SnSi₁₁ (tin silicide) (C2) by DFT (r2SCAN) -> avg. NN distance at the Sn site (4 neighbors) 2.550 Å
ordered Mg₀.₅Zn₀.₅SnO₂ (Pm) by DFT-PBEsol -> avg. NN distance at the Sn site (4 neighbors) 2.401 Å
SnSi2 (Cm) by DFT-PBEsol -> avg. NN distance at the Sn site (4 neighbors) 2.602 Å